First-principles data

TaNbW2 (P2/m, no. 10) by SevenNet-0 (machine-learned potential) => polycrystalline shear modulus in the Voigt-Reuss-Hill approximation 42.94 GPa, Hill-averaged Young's modulus 121.9 GPa, Poisson's ratio (Hill) 0.419, polycrystalline P-wave velocity 4.454 km s⁻¹, transverse acoustic velocity vT in polycrystalline form 1.662 km s⁻¹, Debye temperature derived from elastic moduli 217.8 K
MgAg2SiS4 (Pmn2_1, no. 31) by PET-OMat-S (machine-learned potential) => polycrystalline shear modulus in the Voigt-Reuss-Hill approximation 18.20 GPa, Hill-averaged Young's modulus 49.21 GPa, Poisson's ratio (Hill) 0.352, polycrystalline P-wave velocity 4.620 km s⁻¹, transverse acoustic velocity vT in polycrystalline form 2.210 km s⁻¹, Debye temperature derived from elastic moduli 263.8 K
half-Heusler MgCuSn by PET-OMat-S (machine-learned potential) => polycrystalline shear modulus in the Voigt-Reuss-Hill approximation 29.88 GPa, Hill-averaged Young's modulus 78.27 GPa, elastic stiffness c11 106.1 GPa, elastic stiffness c12 49.82 GPa, elastic stiffness c44 31.11 GPa, Poisson's ratio (Hill) 0.310
LaLuAl2O6 (P4/mmm, no. 123) by SevenNet-0 (machine-learned potential) => polycrystalline shear modulus in the Voigt-Reuss-Hill approximation 108.8 GPa, Hill-averaged Young's modulus 275.8 GPa, elastic stiffness c11 333.2 GPa, elastic stiffness c12 135.7 GPa, elastic stiffness c13 124.3 GPa, elastic stiffness c33 347.5 GPa